- LuSb3O6 (#7), wavelength: 193: HSE06 HSE06 refractive index at 193 nm 2.48, HSE06 birefringence at 193 nm 0.258